DFT-PBEsol gives a Cd-for-Sn substitution (CdSn) in Mn3SnGe2 (space group P6/mmm) (1 of 6 replaced) a near-Fermi-level density of states (DOS, window half-width ≈ 0.4 eV) of 0.704 states/eV per atom, a spin polarization near the Fermi level of -9.71 %, a net spin magnetization integrated over the cell of 35.12 μB and a highest spin magnetic moment among all atomic sites of 2.095 μB. DFT-HSE06 predicts that a neutral missing Y atom (VY) in Mg2Y2Cu (space group C2/c) (30-atom simulation cell, with respect to the elemental phases) (remark: doubtful: it includes the strain energy of another functional's geometry) has a formation energy of 1.8 eV. r2SCAN+rVV10 predicts that a two-dimensional crystal of Cr2PdTe6 (space group P-31m) (2-layer) has an E_vac − E_F of 5.3 eV. DFT (LDA) predicts that a neutral native Sn interstitial (Sn_i) in Sn8Ge7Si (space group P3m1) (48 atoms per supercell) has a near-Fermi-level density of states (DOS, window half-width ≈ 0.4 eV) of 0.180 states/eV per atom.